Computed values

α-quartz silicon dioxide (P3221, no. 154), complex formed by C replacing O and the K interstitial (C_O–K_i), charge +1, spin 1, about C1 symmetry, nucleus: Si with 3 O at 1.61 to 1.63 Å and 1 C at 1.82 Å, 1.82 Å from the atom with the most spin
functional: HSE
remark: the isotropic part lacks core polarization
A_iso(²⁹Si): 33.0 MHz
silicon-29 dipolar hyperfine coupling constant (A∥ − A_iso)/2: 1.65 MHz

zinc-blende SiGe, Pt replacing Si (Pt_Si), an ordered alloy, charge +1, spin 1/2, about C3v symmetry, nucleus: Si with 4 Ge at 2.39 to 2.41 Å, 4.02 Å from the atom with the most spin, mean of 3 alike
functional: HSE
remark: sensitive to the k-mesh; the isotropic part lacks core polarization
A_iso(²⁹Si): -24.0 MHz
silicon-29 dipolar hyperfine coupling constant (A∥ − A_iso)/2: -5.16 MHz

silicon, complex formed by substitutional C and substitutional Te (C_Si–Te_Si), charge +1, spin 1/2, about C3v symmetry, nucleus: Si with 4 Si at 2.35 to 2.36 Å, 5.51 Å from the atom with the most spin, mean of 3 alike
functional: DD-PBE0 on HSE06 geometries
remark: sensitive to the k-mesh; the isotropic part lacks core polarization
A_iso(²⁹Si): -10.8 MHz
silicon-29 dipolar hyperfine coupling constant (A∥ − A_iso)/2: -1.70 MHz

4H-silicon carbide (P63mc, no. 186), complex formed by Ga replacing Si and the F interstitial (Ga_Si–F_i), 4H polytype, charge -1, spin 1/2, on the hexagonal site of Si, about C1 symmetry, nucleus: Si with 4 C at 1.83 to 1.89 Å, 1.83 Å from the atom with the most spin, mean of 2 alike
functional: HSE
remark: this charge is never the stable one; the isotropic part lacks core polarization
A_iso(²⁹Si): 29.6 MHz
silicon-29 dipolar hyperfine coupling constant (A∥ − A_iso)/2: -0.98 MHz

beta-silicon nitride, Pd replacing Si (Pd_Si), charge 0, spin 1, about C1 symmetry, nucleus: Si with 4 N at 1.68 to 1.74 Å, 3.07 Å from the atom with the most spin
functional: r2SCAN on HSE06 geometries
remark: the ground state is unsure; the isotropic part lacks core polarization
A_iso(²⁹Si): 2.48 MHz
silicon-29 dipolar hyperfine coupling constant (A∥ − A_iso)/2: -0.53 MHz

hafnon (hafnium orthosilicate), complex formed by P replacing Si and Ti replacing Hf (P_Si–Ti_Hf), charge -1, spin 1, about Cs symmetry, nucleus: Si with 4 O at 1.60 to 1.63 Å, 3.51 Å from the atom with the most spin
functional: HSE
remark: the isotropic part lacks core polarization
A_iso(²⁹Si): -4.42 MHz
silicon-29 dipolar hyperfine coupling constant (A∥ − A_iso)/2: -0.37 MHz

sinoite (disilicon dinitride oxide), complex formed by Al replacing Si and B replacing Si (Al_Si–B_Si), charge +1, spin 3/2, about C1 symmetry, nucleus: Si with 1 O at 1.60 Å and 3 N at 1.70 to 1.77 Å, 3.45 Å from the atom with the most spin
functional: r2SCAN on HSE06 geometries
remark: the isotropic part lacks core polarization
A_iso(²⁹Si): 8.15 MHz
silicon-29 dipolar hyperfine coupling constant (A∥ − A_iso)/2: 0.19 MHz

α-aluminum oxide (R-3c, no. 167), complex formed by C replacing O and Si replacing Al (C_O–Si_Al), charge +2, spin 1/2, about C1 symmetry, nucleus: Si with 5 O at 1.78 to 1.92 Å and 1 C at 1.87 Å, part of the defect, 1.87 Å from the atom with the most spin
functional: HSE
remark: the isotropic part lacks core polarization
A_iso(²⁹Si): 40.9 MHz
silicon-29 dipolar hyperfine coupling constant (A∥ − A_iso)/2: 0.72 MHz

baddeleyite-type hafnia, complex formed by Nb replacing Hf and Si replacing Hf (Nb_Hf–Si_Hf), charge -2, spin 1/2, about C1 symmetry, nucleus: Si with 3 O at 1.65 to 1.70 Å, part of the defect, 3.71 Å from the atom with the most spin
functional: PBEsol on HSE06 geometries
remark: may be spin-contaminated; the isotropic part lacks core polarization
A_iso(²⁹Si): 1469 MHz
silicon-29 dipolar hyperfine coupling constant (A∥ − A_iso)/2: 50.7 MHz

monoclinic zirconium dioxide (P21/c, no. 14), complex formed by Mg replacing Zr and Si replacing Zr (Mg_Zr–Si_Zr), charge -1, spin 1/2, about C1 symmetry, nucleus: Si with 4 O at 1.60 to 1.68 Å, part of the defect, 3.28 Å from the atom with the most spin
functional: PBEsol on HSE06 geometries
remark: this charge is never the stable one; the isotropic part lacks core polarization
A_iso(²⁹Si): 2.33 MHz
silicon-29 dipolar hyperfine coupling constant (A∥ − A_iso)/2: -0.42 MHz